| Compound | Space group | Case | Functional | Remark | Change in relaxed work of separation per Fe atom (bulk-to-surface segregation energy, negative if embrittling) [eV] | Change in relaxed work of separation ΔW$_{sep}$/W$_{sep}$,0 relative to the pure crystal [%] | Relaxed W$_{sep}$ (total for the two surfaces) [J m-2] |
|---|---|---|---|---|---|---|---|
| AlN | P63mc | cleavage through a sheet of Fe on Al sites in the (10-10) plane, wurtzite structure, 1.62 Fe per nm² or 1 per 4 primitive cells of the plane, neutral cell, cut between atomic planes 1.79 Å apart, with Al and N outermost on both sides | r²SCAN | not checked against measurements; may depend on the slab's thickness | -0.59 | -3.2 | 4.69 |